the aqueous oxidation of the Si-Sn bond of SiH3-SnH3 (a cluster model of SiGeSn) by peracetic acid, 3 further explicit waters, etchant at 1 mol/L, one-step oxidation by PBE0-D3(BJ)/SMD//B3LYP-D4 (remark: this method missed its lab check) -> free energy of activation ΔG_act (25 °C, max. rise from reactants or any prior minimum) 93.7 kJ/mol, log10 of the per-bond transition state theory rate in s⁻¹ at 25 °C in 1 M etchant -3.6